First-principles data

PBEsol predicts that K₂PbCdCl₆ [P4/mmm, no. 123] has an energy of formation of -1.42 eV/atom.
PW91 gives CaCo2PAs [I4mm] (remark: doubtful: it includes the strain energy of another functional's geometry) an energy of formation of -0.72 eV/atom.
AM05 predicts that Mo2CoNi2 [I4mm] (remark: doubtful: it includes the strain energy of another functional's geometry) has an energy of formation of 0.07 eV/atom.
PBE gives K₄AgAuP₂ [Cm, no. 8] (remark: doubtful: it includes the strain energy of another functional's geometry) an energy of formation of -0.43 eV/atom.
vdW-DF-cx predicts that Sn₃CSi [R3m, no. 160] has an energy of formation of 0.54 eV/atom.
Experiment gives HfO2 (phase not stated) a formation enthalpy of -1113.7 kJ/mol, or -3.8476 eV/atom. r2SCAN gives rutile HfO₂ an energy of formation of -3.89 eV/atom.
SevenNet-0 (machine-learned potential) predicts that TiTa₇ [P2/m, no. 10] has an energy of formation of 0.00 eV/atom.
PBE predicts that Au₄MgGe [P6̄m2, no. 187] has an energy of formation of -0.20 eV/atom.